{"formula": "bare Ru(0001) substrate", "case": "ordered monolayer of the carboxylic acid C7H5F9O2 (R-COOH → RCOO* + ½ H2, R = 1H,1H,2H,2H-perfluorohexyl), 2.27 × 10¹⁴ molecules/cm², 1 per cell", "xc": "rev-vdW-DF2", "remark": "this kind of calculation missed its lab check; such tilts were far too large", "off-normal tilt of the molecular chains [deg]": 63}